{"formula": "hydroxylated monoclinic HfO2(-111), with 2.3 terminal OH and 2.3 bridging OH per nm²", "case": "C atom (bonded to 3 H and C) of intact adsorbed acetic acid, coverage 0.76 per nm²", "xc": "r2SCAN ΔSCF on r2SCAN+rVV10 geometries", "remark": "its lab check passed, but had no case like this; at best metastable, as a reacted form is lower", "core-level C 1s binding energy (from the vacuum level of the adsorbate-free surface, calibrated to one measured line) [eV]": 290.78}
{"formula": "am-SiO2 with a surface OH concentration of 4.1 per nm²", "case": "C atom (in C2H5; bonded to 2 H and C, and to Si of the surface) of reacted AlEt3 (split into C4H10Al (on O) and C2H5 (on Si)), coverage 0.69 per nm²", "xc": "PBEsol ΔSCF on r2SCAN+rVV10 geometries", "remark": "its lab check passed, but had no case like this; one small patch, and a learned potential made the glass; the surface is metastable, as it has a lower form; other products may be lower", "core-level C 1s binding energy (from the vacuum level of the adsorbate-free surface, calibrated to one measured line) [eV]": 289.99}
{"formula": "Ru(0001) with one hcp-bound O atom per four top-layer Ru atoms (2×2 periodicity)", "case": "C atom (in C2H6N; bonded to 3 H and N; C-N 1.47 Å) of the adsorbed product of the step Hf(NMe2)4 → Hf(NMe2)3* + NMe2*, coverage 0.99 per nm²", "xc": "RPBE ΔSCF on r2SCAN+rVV10 geometries", "remark": "its lab check passed, but had no case like this; the product may have lower forms", "core-level C 1s binding energy (from the Fermi level, calibrated to one measured line) [eV]": 285.24}
{"formula": "clean MgO(100) surface", "case": "C atom (bonded to H, N and 2 C; one of 2 alike) of intact adsorbed SiH3(NiPr2), coverage 0.71 per nm²", "xc": "HSE06 ΔSCF on r2SCAN+rVV10 geometries", "remark": "its lab check passed, but had no case like this", "core-level C 1s binding energy (from the vacuum level of the adsorbate-free surface, calibrated to one measured line) [eV]": 289.83}
{"formula": "clean TiN(100) surface", "case": "C atom (bonded to H and 2 C, and to Ti of the surface; one of 2 alike) of intact adsorbed benzaldehyde, coverage 0.86 per nm²", "xc": "PBEsol ΔSCF on r2SCAN+rVV10 geometries", "remark": "its lab check passed, but had no case like this", "core-level C 1s binding energy (from the Fermi level, calibrated to one measured line) [eV]": 284.17}
{"formula": "adsorbate-free Ir (111) facet", "case": "C atom (bonded to 3 H and Al, and to Ir of the surface) of intact adsorbed AlMeCl2, coverage 0.98 per nm²", "xc": "PBEsol ΔSCF on r2SCAN+rVV10 geometries", "remark": "its lab check passed, but had no case like this", "core-level C 1s binding energy (from the Fermi level, calibrated to one measured line) [eV]": 283.65}
{"formula": "O(2×1)/Mo(110) with threefold-hollow adsorption at θ_O = 0.5", "case": "C atom (bonded to 2 H, C and Ga; one of 3 alike) of intact adsorbed GaEt3, coverage 0.89 per nm²", "xc": "PBEsol ΔSCF on r2SCAN+rVV10 geometries", "remark": "its lab check passed, but had no case like this; at best metastable, as a reacted form is lower", "core-level C 1s binding energy (from the Fermi level, calibrated to one measured line) [eV]": 283.10}
{"formula": "adsorbate-free Ta (110) facet", "case": "C atom (in C8H10O2Ru; bonded to 2 H, C and Ru; one of 2 alike) of the adsorbed product of the step Ru(dmbd)(CO)3 → Ru(dmbd)(CO)2* + CO* (dmbd = 2,3-dimethylbutadiene), coverage 0.81 per nm²", "xc": "PBEsol ΔSCF on r2SCAN+rVV10 geometries", "remark": "its lab check passed, but had no case like this; the product may have lower forms", "core-level C 1s binding energy (from the Fermi level, calibrated to one measured line) [eV]": 283.75}
{"formula": "F-covered Si(100)-p(2×1) with all dimers doubly occupied (one F per dimer Si)", "case": "C atom (in C2H4O2; bonded to 3 H and C) of reacted acetic acid (inserted into a surface Si-Si bond), coverage 0.85 per nm²", "xc": "r2SCAN ΔSCF on r2SCAN+rVV10 geometries", "remark": "other products may be lower", "core-level C 1s binding energy (from the vacuum level of the adsorbate-free surface, calibrated to one measured line) [eV]": 291.01}
{"formula": "gaseous (allyl)(cyclopentadienyl)palladium (PdCp(allyl))", "case": "C atom (bonded to H, 2 C and Pd; C-C 1.42 Å, C-Pd 2.06 Å), isolated molecule", "xc": "r2SCAN ΔSCF on r2SCAN+rVV10 geometries", "remark": "its lab check passed, but lacked some of these elements", "core-level C 1s binding energy (from the vacuum level, calibrated to one measured line) [eV]": 290.73, "core-level C 1s binding-energy shift (relative to C bonded to 4 H in gaseous CH4) [eV]": -0.11, "initial-state part of the C 1s shift (relative to C bonded to 4 H in gaseous CH4) [eV]": 1.42, "final-state (screening) part of the C 1s shift (relative to C bonded to 4 H in gaseous CH4) [eV]": -1.53}
{"formula": "adsorbate-free W (110) facet", "case": "C atom (in CH3; bonded to 3 H, and to 3 W of the surface) of reacted AlMe2(OiPr) (split into C4H10AlO (on W) and CH3 (on W)), coverage 0.88 per nm²", "xc": "PBEsol ΔSCF on r2SCAN+rVV10 geometries", "remark": "its lab check passed, but had no case like this; other products may be lower", "core-level C 1s binding energy (from the Fermi level, calibrated to one measured line) [eV]": 284.51}
{"formula": "hydroxylated monoclinic ZrO2(-111), with 4.5 bridging OH per nm²", "case": "C atom (in C6H5S; bonded to H and 2 C; one of 5 alike) of reacted PhSH (split into C6H5S (on Zr) and H (on O)), coverage 0.75 per nm²", "xc": "HSE06 ΔSCF on r2SCAN+rVV10 geometries", "remark": "its lab check passed, but had no case like this; other products may be lower", "core-level C 1s binding energy (from the vacuum level of the adsorbate-free surface, calibrated to one measured line) [eV]": 288.94}
{"formula": "gaseous bis(1-dimethylamino-2-methyl-2-propoxo)germanium (Ge(dmamp)2)", "case": "C atom (bonded to O and 3 C; C-O 1.41 Å, C-C 1.53 to 1.54 Å), isolated molecule", "xc": "RPBE ΔSCF on r2SCAN+rVV10 geometries", "core-level C 1s binding energy (from the vacuum level, calibrated to one measured line) [eV]": 291.21, "core-level C 1s binding-energy shift (relative to C bonded to 4 H in gaseous CH4) [eV]": 0.37}
{"formula": "clean InP(110) surface", "case": "C atom (bonded to 3 H and C) of intact adsorbed EtOH, coverage 0.68 per nm²", "xc": "r2SCAN ΔSCF on r2SCAN+rVV10 geometries", "remark": "its lab check passed, but had no case like this", "core-level C 1s binding energy (from the vacuum level of the adsorbate-free surface, calibrated to one measured line) [eV]": 290.25}
{"formula": "adsorbate-free Cu (111) facet", "case": "C atom (bonded to H and 2 C, and to Cu of the surface; one of 2 alike) of intact adsorbed MgCp2, coverage 1.14 per nm²", "xc": "PBEsol ΔSCF on r2SCAN+rVV10 geometries", "remark": "its lab check passed, but had no case like this; partly dissociated, with a bond stretched by over 18%; at best metastable, as a reacted form is lower", "core-level C 1s binding energy (from the Fermi level, calibrated to one measured line) [eV]": 283.83}
{"formula": "amorphous Al2O3 with a surface fluorine density of 7.2 nm⁻²", "case": "C atom (bonded to O and Co; C-O 1.18 Å, C-Co 1.67 Å) of intact adsorbed CoCp(CO)2, coverage 0.90 per nm²", "xc": "r2SCAN ΔSCF on r2SCAN+rVV10 geometries", "remark": "its lab check passed, but had no case like this; one small patch, and a learned potential made the glass; the surface is metastable, as it has a lower form; a bond of the surface opens", "core-level C 1s binding energy (from the vacuum level of the adsorbate-free surface, calibrated to one measured line) [eV]": 293.48}